| Compound | Space group | Case | Functional | Remark | Result |
|---|---|---|---|---|---|
| Sr4SiAs4 | P-43n, No. 218 | - | r²SCAN+rVV10 | - | magnetic moment 0.00 μB per atom |
| GaZnAgS3 | Cm, No. 8 | (010) face | r²SCAN+rVV10 | - | semilocal electron affinity 4.39 eV; semilocal ionisation energy 5.67 eV |
| PtV7 | Im-3m, No. 229 | - | DFT (r2SCAN) | - | magnetic moment 0.00 μB per atom |
| Sn4Co3 | C2/m, No. 12 | - | DFT (r2SCAN) | - | formation energy 0.07 eV per atom |
| DyCsS2 | R-3m, No. 166 | - | optB86b-vdW | - | formation energy -1.98 eV per atom |
| Cd4Te3S | Pmm2 | - | HSE06+D3 | - | computed least direct gap 1.43 eV; computed band gap with spin-orbit coupling 1.22 eV; density 5.80 g/cm³; energy above competing phases 21 meV/atom |
| Os2Ho5Te2 | Cmce, No. 64 | - | DFT (r2SCAN) | - | bulk modulus 72 GPa |
| ordered Sr0.5Ca0.5O | Pnma, No. 62 | - | DFT (r2SCAN) | - | formation energy -2.98 eV per atom |
| Ti7Al16AuO40 | Fmm2, No. 42 | - | DFT (r2SCAN) | - | formation energy -3.11 eV per atom |
| Ti2PbO6 | C2/m, No. 12 | - | py-sc-fermi, on r²SCAN's energies with HSE06's band edges | or less | log10 of the free holes per cm³ at 300 K 0.00 |
| Mo3TiAs4 | Pm, No. 6 | (10-1) face | DFT (r2SCAN) | on the first side of (10−1), O next to Ti, H to As | energy of H2O's fragments side by side in r2SCAN -1.36 eV |
| Al16Cu16TeSe16S15 | C2, No. 5 | - | r²SCANh | - | magnetic moment 0.00 μB per atom |